DFT results

Within PBE0-D4//rev-vdW-DF2, solid CB4F6O (SMILES [O+]#C[B-](B(F)F)(B(F)F)B(F)F) (molecular crystal in the P21/c structure, primitive cell of 8 formula units) (remark: the same calculation in rev-vdW-DF2 missed its lab check on differences between like compounds) is found to have a static sublimation energy (no vibrations) of 68.5 kJ/mol, a sublimation enthalpy at 298 K of 63.9 kJ/mol and a D4 dispersion part of the static sublimation energy of 50.8 kJ/mol.